Calculated properties

| crystal | system | functional | remark | result |
|---|---|---|---|---|
| rough (010) surface of MnP-type PtSi with 0.5 ML of self-adatoms on random lattice sites | mean of 2 samples, 134 Å² surface cell | PBEsol + SOC + Boltzmann transport | the same calculation in r2SCAN missed its lab check on pure metals | surface diffuseness 1 − p (0 = fully specular) 0.838; dρ/d(1/t) per surface in the thick-film limit, averaged over transport directions 23.26 μΩ cm nm; surface-scattering contribution to the resistivity–thickness product per surface, thick-film limit, current along [100] 22.04 μΩ cm nm; surface-scattering contribution to the resistivity–thickness product per surface, thick-film limit, current along [001] 24.46 μΩ cm nm |
| gaseous MnCp(NH2) | name: amido(cyclopentadienyl)manganese | ωB97M-V without VV10//ωB97X-D3(BJ) | - | net dipole moment 0.28 D |
| Br atom elimination from ZnBrI upon gas-phase electron capture to leave the ZnI⁻ anion | - | r2SCAN-D4//ωB97X-D3(BJ) | not checked against measurements | thermodynamic energy threshold E_thr at 0 K 1.58 eV |
| WOCl* → WCl* + O* on the Si-terminated tetragonal WSi2(112) surface | - | RPBE//rev-vdW-DF2 | this method puts whole depositions too far uphill; the surface itself rearranges | reaction energy E_rxn, non-interacting separate adsorbates 0.06 eV |
| cleavage of hydrogen from surface-bound COOH, with CO2 and H both staying adsorbed, on CoSi2(111) terminated by silicon | - | RPBE//rev-vdW-DF2 | not checked against measurements | reaction energy E_rxn, non-interacting separate adsorbates -0.25 eV |
| bare tetragonal W2N(001), of the β-Mo2N type | reaction MoO2Cl2 → MoO2Cl* + Cl*, 1.46 nm² cell | r2SCAN+rVV10 | this method missed its lab check on barriers; a lower path may exist; the slab has a lower form | ΔE‡ (from the adsorbed state) 0.45 eV; energy of the transition state with respect to the separated reactants -6.50 eV |
| wurtzite AlN with La on 25% of the cation sites | stress-free, one quasi-random Al36La12N48 cell | HSE06 on r2SCAN+rVV10 geometries | this method missed its lab check | calculated bandgap energy (counting any defect levels) 3.10 eV |
| pristine tungsten (110) substrate | N atom (in C8H23N4Zr; bonded to 2 C and Zr, and to W of the surface; one of 2 alike) of reacted Zr(NMe2)4 (split into C8H23N4Zr (on W) and H (on W)), coverage 0.88 per nm² | r2SCAN+rVV10 | other products may be lower | interatomic distance between bonded N and C atoms 1.47 angstrom; interatomic distance between bonded N and Zr atoms 2.20 angstrom; bond length between adsorbate N and surface W 2.28 angstrom; perpendicular height above the outermost heavy atom of the adsorbate-free substrate 2.4 angstrom |
| gas-phase dissociation WCp⁻ → W + Cp⁻ | - | ωB97M-V//ωB97X-D3(BJ) | not checked against measurements; a ground state's spin is unsure | dissociation energy at 0 K 2.39 eV |
| amorphous SiO2 film on a monolayer of MoS2 | Si atom (bonded to 4 O at 1.61 to 1.63 Å; 7.3 Å into the amorphous SiO2 from the interface) in a stack | r2SCAN ΔSCF on HSE06+D3(BJ) geometries | atoms' shifts narrowly missed their lab check; one small model of the interface; the frozen core made Si's shifts 12% too large in test molecules | Si 2p chemical shift from the average binding energy in the bulk-like region of the amorphous SiO2 0.09 eV |
| dissociation of an isolated ZrCl(OH) molecule into Zr(OH) and Cl⁻ upon capture of a free electron | - | r2SCAN-D4//ωB97X-D3(BJ) | not checked against measurements; a ground state's spin is unsure | thermodynamic energy threshold E_thr at 0 K 1.85 eV |
| bare Mo(110) versus amorphous SiO2 with 4.1 OH per nm² | initial uptake of HfCl4 after the inhibitor pyridine (100 Pa; a full layer wherever it stays), precursor at 10 Pa | transition-state theory on rev-vdW-DF2//r2SCAN+rVV10 (no better than guessing on published processes) | this method missed its lab check on sticking probabilities; first steps on ideal surfaces, not a film's selectivity; one patch of a glass that a learned potential made; the limits are for a further step that takes 1 s or no time; the slab has a lower form; this approach missed its lab check on selectivity | lower limit of log10 of the uptake-rate ratio Mo(110)/SiO2 at 150 °C -15.0; lower limit of log10 of the uptake-rate ratio Mo(110)/SiO2 at 250 °C -14.8; lower limit of log10 of the uptake-rate ratio Mo(110)/SiO2 at 350 °C -14.5; orders of magnitude by which uptake on Mo(110) is faster than on SiO2 at 150 °C, upper limit -11.6; orders of magnitude by which uptake on Mo(110) is faster than on SiO2 at 250 °C, upper limit -9.8; orders of magnitude by which uptake on Mo(110) is faster than on SiO2 at 350 °C, upper limit -8.2 |